First-principles data

At the ωB97M-V/SMD//B3LYP-D4 level, Ga–N bond cleavage in Ga(OH)$_2$(H$_2$O)-NHGa(OH)$_2$(H$_2$O) (GaN cluster model) by HF$_2$⁻ and NH$_4$⁺ in aqueous solution (via initial addition of the incoming ligand to the metal, 1 M etchant as a preformed complex, 3 added explicit waters) (remark: this method missed its lab check; the metal has fewer neighbors than in many solids, so may react far more easily than its film; the metal may hold too few waters; ωB97M-V's barriers on metals are below measured ones; forms with a further bridge, which can be much lower, were left out) shows a Gibbs energy barrier at 25 °C (largest rise from the reactants or any minimum reached first, even off the path) of 68.8 kJ/mol and a log10 of the Eyring rate per bond in s⁻¹ (25 °C, 1 mol/L of preassociated etchant) of 0.7.